DFT results

Hf2CoSi2 (C2/m), Lu in dilute solid solution / r2SCAN / heat of solution of Lu on Hf's site -1.12 eV / heat of solution of Lu on Hf's site at saturation 0.14 eV / change of volume by one atom of Lu on Hf's site 4.1 Å³